DFT results

- Mo2Pd7PtW2 in Pmm2, no. 25: PET-OMat-S (machine-learned potential) K0 218 GPa
- Ca3Ga3Hf2Ir3Ti in Imm2, no. 44: GGA-PBEsol K0 133 GPa
- Mo4Ni3RhTi8 in Pm-3m, no. 221: PET-OMat-S (machine-learned potential) K0 170 GPa
- IrNiCuAl in F-43m: GGA-PBEsol K0 217 GPa
- B3CNb8 in C2/m, no. 12: MACE-MPA-0 (machine-learned potential) K0 217 GPa
- Mg2PtPd3 in Cmmm: PET-OMAD-S (machine-learned potential) K0 137 GPa
- CaPPt in P6_3/mmc, no. 194: SevenNet-l3i5 (machine-learned potential) K0 96 GPa
- CaS4Sr3 in Cmmm, no. 65: GGA-PBEsol K0 55 GPa
- CaCr2O8Sr in I-4m2, no. 119: GGA-PBEsol K0 70 GPa
- Ag7Co9 in P3m1, no. 156: PET-OMat-S (machine-learned potential) K0 127 GPa
- Cu6Pt5Zn in Immm, no. 71: PET-OMat-S (machine-learned potential) K0 176 GPa
- VRh3Ga2 in P4/mmm: GGA-PBEsol K0 229 GPa
- Sc4AsSe3 in I4/mmm: PET-OMat-S (machine-learned potential) K0 80 GPa
- Au6CuAgSn6 in R3: PET-OMat-S (machine-learned potential) K0 56 GPa
- AlTi5Zn4 in P4/mmm, no. 123: PET-OMat-S (machine-learned potential) K0 104 GPa
- BiSeY in P4/nmm, no. 129: MACE-MPA-0 (machine-learned potential) K0 64 GPa